First-principles data

When an O vacancy near the interface of HfO2 on Ga-terminated GaAs(001) (2.3 Å into the amorphous HfO2 from interface 2, the lower cation-terminated (001) face of GaAs against HfO2, at a site bonded to 3 Hf) is calculated with TASK (remark: one site in one model; one charge is only metastable; the defect moves or rebonds away from this site; a charge may be bound only by the small cell; the same calculation in HSE06 missed its lab check), the transition level above valence band of GaAs (+1/0) is 2.33 eV. When an As vacancy near the Al2O3/Ga-terminated GaAs(001) interface (depth 7.6 Å into GaAs from interface 1 (top cation-terminated GaAs(001)/Al2O3 interface), bonded to 4 Ga) is calculated with DFT (r2SCAN) (remark: one site in one model; the defect moves or rebonds away from this site; not converged with the cell's size; the same calculation in HSE06 missed its lab check), the transition level above valence band of GaAs (-1/-3) is 0.69 eV.